## GeSb2Se2Te2, two-dimensional crystal
PBEsol results
remark: doubtful
CBM depth below vacuum: 5.04 eV

## ordered SnS0.5Se0.5 in Amm2, No. 38, two-dimensional crystal, 1 layer
LDA results
remark: doubtful
CBM depth below vacuum: 3.57 eV